rev-vdW-DF2 run on splitting of chemisorbed SiI3 into adsorbed SiI2 and an iodine adatom on Si-terminated MoSi2(112) with the tetragonal structure (remark: not checked against measurements; a pose with a barely broken bond is lower) finished: reaction energy E_rxn, non-interacting separate adsorbates = -0.50 eV
r²SCAN run on ZrO2, tetragonal, S.G. P42/nmc, 6.25% of cation sites occupied by Si, on a (001) polar-phase template at +1% epitaxial strain, in its own energetically favored orientation, one Zr30Si2O64 quasirandom configuration (remark: the same calculation in r2SCAN+rVV10 missed its lab check; the tetragonal cell is distorted, and is tetragonal only on average) finished: total energy minus that of the monoclinic film = 15.2 meV per formula unit
rev-vdW-DF2 run on diamond(100)-(2×1), with one H on each dimer atom, band of the bend of CH bonded to three C (the lower in wavenumber of 2 such; 8 modes per cell), cell area 1.0 nm² (remark: not checked against measurements; less sure, as it couples to atoms that were held) finished: infrared intensity I⊥ (per cell, field perpendicular to the surface plane) = 8.0 km/mol
HSE06 run on monoclinic HfO2 (No. 14), Hf vacancy (V_{Hf}), N↑ − N↓ equivalent to 0 μB at q = 0 and 1 μB at q = -1 (remark: a lower electronic state was found; one vibration describes it poorly; such values missed their lab check) finished: SHR in charge state 0, from the geometry of charge state -1 = 37, effective vibrational quantum ħΩ at charge 0 along the generalized coordinate Q between charge states 0 and -1 = 63 meV, SHR in charge state -1, from the geometry of charge state 0 = 130, effective vibrational quantum ħΩ at charge -1 along the generalized coordinate Q between charge states 0 and -1 = 28 meV